Calculated properties

Ag2Cl5K3 [Imm2] / DFT (r2SCAN) / volume: 27 Å³/atom